{"formula": "In3 N7 Sc4", "sg": "R-3m", "case": "ordering with R-3m symmetry, 29% of pairs unlike", "xc": "PET-OMAD-S (machine-learned potential)", "energy measured from that of the R-3m ordering with an unlike-pair fraction of 14% [meV atom⁻¹]": 9.803}